Simulation summary

Q: What does PBE give for rock-salt stannous sulfide (space group Fm3̄m, no. 225) ((001) plane strained biaxially by -1%)?
A: The energy relative to the unstrained cell is 2.446 meV/atom and the mean in-plane stress, positive in tension is -1.524 GPa.

Task: estimate the SevenNet-0 (machine-learned potential) result for ordered Pt₅Ga₀.₅Al₀.₅P (space group Pmmm, no. 47) (+3% [100] uniaxial strain).
Answer: energy relative to the unstrained cell 3.150 meV/atom and uniaxial stress, positive in tension 2.202 GPa

Q: What does rigid-ion Morse (force field) give for Ba₃O₉Ti₂Zr (space group Pmm2, no. 25) (strained +3.38% in shear between [100] and [010]) (remark: doubtful)?
A: The energy relative to the unstrained cell is 5.308 meV/atom and the shear stress is 3.721 GPa.

Task: estimate the EAM (force field) result for MoW₆ (space group R3̄, no. 148) ((0001) plane strained biaxially by +4.5%).
Answer: energy relative to the unstrained cell 103.8 meV/atom and mean in-plane stress, positive in tension 22.20 GPa

Q: What does LDA give for ordered CdS₀.₅Se₀.₅ (space group P4̄m2, no. 115) ((110) plane strained biaxially by +1.5%)?
A: The energy relative to the unstrained cell is 1.717 meV/atom and the mean in-plane stress, positive in tension is 0.701 GPa.

Q: What does PBE give for lanthanum aluminium oxide (LaAlO₃) (space group I4/mcm, no. 140) (+1% [001] uniaxial strain)?
A: The energy relative to the unstrained cell is 0.835 meV/atom and the uniaxial stress, positive in tension is 2.426 GPa.

Task: estimate the MACE-MPA-0 (machine-learned potential) result for Al₅Co₂PtRu₂ (space group P4mm, no. 99) (-2.4% [001] uniaxial strain).
Answer: energy relative to the unstrained cell 6.233 meV/atom and uniaxial stress, positive in tension -6.666 GPa

Task: estimate the MACE-MPA-0 (machine-learned potential) result for WMoN (space group P2/m) (+1.5% shear strain between [010] and [100]).
Answer: energy relative to the unstrained cell 0.723 meV/atom and shear stress 1.295 GPa

Q: What does RPBE give for C₄Sn₃Zr (space group P4̄3m, no. 215) (uniaxial [001] strain of +1.5%, laterally clamped) (remark: doubtful: it includes the strain energy of another functional's geometry)?
A: The energy relative to the unstrained cell is -7.057 meV/atom.

Task: estimate the PBEsol result for Li2IrReO6 (space group R3) (+2% biaxial strain in the (0001) plane, other dimensions held).
Answer: energy relative to the unstrained cell 7.414 meV/atom and mean in-plane stress, positive in tension 6.467 GPa

Q: What does LDA give for cubic perovskite CsCaCl3 (space group Pm-3m) (+3% biaxial strain in the (110) plane, other dimensions held)?
A: The energy relative to the unstrained cell is 11.87 meV/atom and the mean in-plane stress, positive in tension is 2.033 GPa.

Task: estimate the PET-OMat-S (machine-learned potential) result for an ultrathin sheet of ordered Zr₀.₅Ti₀.₅Te₂ (ε_biax = +2.4% in plane).
Answer: energy relative to the unstrained cell 7.850 meV/atom and mean in-plane stress, positive in tension 1.166 N/m

Q: What does PET-MAD-S 1.6 (machine-learned potential) give for Ge₂O₆Ti (space group C2, no. 5) (+1.5% [001] uniaxial strain)?
A: The energy relative to the unstrained cell is 0.620 meV/atom and the uniaxial stress, positive in tension is 0.844 GPa.

Q: What does PBE give for ferroelectric orthorhombic hafnium(IV) oxide ((001) plane strained biaxially by -3.6%)?
A: The energy relative to the unstrained cell is 44.91 meV/atom and the mean in-plane stress, positive in tension is -18.18 GPa.

Task: estimate the SevenNet-l3i5 (machine-learned potential) result for Mg6CdZnO8 (space group P4/mmm) (-1% uniaxial strain along [001]).
Answer: energy relative to the unstrained cell 0.634 meV/atom and uniaxial stress, positive in tension -1.980 GPa

Q: What does rVV10 give for h-BN (space group P63/mmc) (-1.5% uniaxial strain along [1-100])?
A: The energy relative to the unstrained cell is 5.400 meV/atom and the uniaxial stress, positive in tension is -12.60 GPa.